First-principles data

Crystal, Symmetry, Case, Method, Remark, Result
Sr₅LaAlHf₃Ge₂O₁₈(1 0 0), C2, against: GaN, "band alignment (HSE06, as a correction to r2SCAN)", about 1.2 eV more on a face of like energy, conduction-band discontinuity ΔE_C with respect to GaN (HSE06 hybrid functional) 2.14 eV
Sr₂HfSiO₆(1 0 0), Fm-3m, -, "band alignment (HSE06, as a correction to r2SCAN)", from the mean of two faces 2.3 eV apart; about 0.9 eV less on a face of like energy, conduction-band discontinuity ΔE_C with respect to GaN (HSE06 hybrid functional) 3.53 eV
thorium hafnium oxide ThHf₂O₆, C2/m, "(1 0 -1) face, against: GaN", "band alignment (HSE06, as a correction to r2SCAN)", -, "conduction-band discontinuity ΔE_C with respect to GaN (HSE06 hybrid functional) 2.17 eV; HSE06 VBO for holes coming from GaN 1.30 eV; lower of the electron and hole barriers from GaN (HSE06, most stable facet) 1.30 eV"
strontium molybdenum oxide Sr₂MoO₅, P1, (0 1 1) face, "band alignment (HSE06, as a correction to r2SCAN)", a learned potential puts a cut that couldn't be used 0.11 J/m² lower, "conduction-band discontinuity ΔE_C with respect to GaN (HSE06 hybrid functional) -0.17 eV; HSE06 VBO for holes coming from GaN 0.47 eV; lower of the electron and hole barriers from GaN (HSE06, most stable facet) -0.17 eV"